Formula & Space group & Case & Functional & Result \\
\hline
KSe & P63/mmc & on the lattice of KTe & r²SCAN & min. optical phonon freq. at Γ (imag. as negative) 22.57 cm-1 \\
FrKAg2Te2 & P-3m1 & - & r²SCAN+SOC & computed minimum direct band gap 0.690 eV \\